Simulation summary

amorphous SiO2 surface at a coverage of 4.1 OH per nm², Mo atom (in C8H25MoN4; bonded to 4 N, and to 2 O of the surface) of reacted Mo(NMe2)4 (turned into C8H25MoN4 (with H from the slab, on O)), coverage 0.69 × 10¹⁴ cm⁻²
functional: HSE06 ΔSCF on r2SCAN+rVV10 geometries
remark: its lab check passed, but had no case like this; one small patch, and a learned potential made the glass; the surface is metastable, as it has a lower form; its calibration, in a metal, may not carry over; other products may be lower; less sure for a transition metal in a compound
Mo 3d5/2 binding energy (referenced to the vacuum level of the adsorbate-free surface, calibrated to one measured line): 234.37 eV

bare Mo(110), surface Mo atom (bonded to 10 Mo, and to Cl and Hf of the adsorbate; 0.1 Å below the adsorbate-free surface's top heavy atom) beside reacted HfCp2Cl2 (split into C10H9ClHf (on Mo), H (on Mo) and Cl (on Mo)), coverage 0.89 per nm²
functional: PBEsol ΔSCF on r2SCAN+rVV10 geometries
remark: its lab check passed, but had no case like this; other products may be lower
Mo 3d5/2 core-level binding energy relative to E_F (calibrated against one experimental peak): 227.53 eV
ΔE_B(Mo 3d5/2) relative to the substrate line: -0.37 eV

β-Si3N4(0001) with 6.0 NH2 and 6.0 NH per nm², Mo atom (in Cl4Mo; bonded to 4 Cl, and to N of the surface) of the adsorbed product of the step N-H* + MoCl5 → N-MoCl4* + HCl, coverage 0.67 per nm²
functional: HSE06 ΔSCF on r2SCAN+rVV10 geometries
remark: its lab check passed, but had no case like this; its calibration, in a metal, may not carry over; the product may have lower forms; about the mean of a spin-split line; functionals disagree widely; less sure for a transition metal in a compound
Mo 3d5/2 binding energy (referenced to the vacuum level of the adsorbate-free surface, calibrated to one measured line): 234.89 eV